DFT results

tetragonal magnesium cadmium zinc selenide (Mg2CdZnSe4) in I-42m, No. 121 by PET-OMAD-S (machine-learned potential) -> c44 21.64 GPa, isotropic Poisson ratio (VRH) 0.358, longitudinal sound speed in the polycrystalline material 4.043 km s⁻¹, polycrystalline transverse sound velocity 1.899 km s⁻¹, elastic Debye temperature θD 215.9 K
tetragonal strontium calcium titanium nitride (SrCaTi2N4) in P4mm, No. 99 by DFT-PBEsol -> frequency of the lowest Γ-point optical mode (negative values denote imaginary frequencies) 108.6 cm-1
tetragonal ScCo3Al2 intermetallic in P4/mmm, No. 123 by r2SCAN+rVV10 -> E_f -0.4 eV atom⁻¹
monoclinic In2Si2O7 (indium pyrosilicate) in C2/m, No. 12, -2% uniaxial strain along [001] by SOGGA -> frequency of the lowest Γ-point optical mode (negative values denote imaginary frequencies) 105.8 cm-1
beta-disodium disulfide in P6_3/mmc, No. 194, +3% biaxial strain in the (0001) plane by DFT-PBEsol -> calculated minimum direct band gap 1.349 eV
Nb4AuZnC2 in P-6m2 by vdW-DF3-opt2 -> average DOS within approximately ±0.2 eV of the Fermi level 0.521 states/eV per atom
orthorhombic As2S3 (diarsenic trisulfide) in Pmn2_1, No. 31, on the lattice of P2S3 by rVV10 -> calculated minimum direct band gap 1.076 eV; vs experiment: unstrained As2S3 (phase not stated): smallest direct gap = 2.8 eV (single crystal, absorption)
CaMnBr5Cl in P1 by r2SCANh -> calculated band gap Eg 1.1 eV
Hf2MoCN2 in Imm2 by HISS -> average DOS within approximately ±0.2 eV of the Fermi level 0.274 states/eV per atom
tetragonal lanthanum scandium sulfide (LaScS2) in P4/mmm, No. 123, on the lattice of LaYS2 by r2SCAN+rVV10 -> average DOS within approximately ±0.2 eV of the Fermi level 0.690 states/eV per atom, average electron speed at the Fermi level 5.365 10⁵ m/s
hexagonal Al5 C3 N1 in P6_3mc, No. 186, +3% biaxial strain in the (10-10) plane, other dimensions held by DFT-r2SCAN -> frequency of the lowest Γ-point optical mode (negative values denote imaginary frequencies) 80.52 cm-1, average high-frequency dielectric constant 6.697, orientationally averaged refractive index in the long-wavelength limit 2.588
Mo4Rh3Pt in Cmm2 by DFT (LDA) (remark: doubtful: it includes the strain energy of another functional's geometry) -> E_f -0.3 eV atom⁻¹
Pb2MgSnSe4 in P2/m by DFT-r2SCAN -> frequency of the lowest Γ-point optical mode (negative values denote imaginary frequencies) 32.90 cm-1
tetragonal TaNbAu intermetallic in P4/nmm, No. 129 by r2SCAN+SOC -> average DOS within approximately ±0.2 eV of the Fermi level 0.702 states/eV per atom
rhombohedral Al7 P5 Sb2 in R3m, No. 160 by DFT-r2SCAN -> density ρ 3.047 g/cc, mean NN distance 2.408 Å, lattice parameter a 4.007 Å, lattice parameter c 69.06 Å, mean distance between the aluminum site and the 4 closest atoms 2.462 Å
monoclinic Ca2 Se1 Sr1 Te2 in C2/m, No. 12 by optB86b-vdW (remark: doubtful: it includes the strain energy of another functional's geometry) -> SrCa2Te3–SrCa2Se3 mixing energy (P-3m1 endmembers as reference) 18.79 meV/atom
hexagonal Sc2 Se1 Te1 in P6_3/mmc, No. 194 by rev-vdW-DF2 (remark: doubtful: it includes the strain energy of another functional's geometry) -> E_f -1.5 eV atom⁻¹
tetragonal As4 Be1 Si1 Sn1 Zn1 in I-4, No. 82 by DFT-PBEsol -> hole eff. mass (directional harmonic avg.) 0.138 mₑ, VRH shear modulus G 41.90 GPa, VRH Young's modulus 104.8 GPa, c11 108.5 GPa, c12 50.80 GPa, c13 50.55 GPa
tetragonal GdOF (gadolinium oxide fluoride) in P4/nmm, No. 129 by PBEsol+SOC -> net magnetization 2.3 μ_B/atom
monoclinic Ga2 In1 N2 Sb1 in Cm, No. 8 by DFT-r2SCAN (remark: doubtful) -> average DOS within approximately ±0.4 eV of the Fermi level 0.152 states/eV per atom
Ta2GeSi3 in C2 by DFT-r2SCAN -> EPC constant λ 0.347, mean free path le of conduction electrons at 300 K 9.175 nm
monoclinic Hg6 S1 Se2 Te3 in Pm, No. 6 by MACE-MPA-0 (machine-learned potential) (remark: without LO-TO splitting) -> highest Γ-point phonon frequency 211 cm-1
monoclinic scandium indium nitride (ScInN2) in C2/m, No. 12 by DFT-r2SCAN -> E_f -1.0 eV atom⁻¹
hexagonal LaLuO3 (lanthanum lutetium oxide) in P-6m2, No. 187 by DFT-r2SCAN -> density ρ 6.014 g/cc, mean NN distance 2.298 Å, lattice parameter a 6.100 Å, lattice parameter c 3.100 Å, mean distance between the lutetium site and the 6 closest atoms 2.266 Å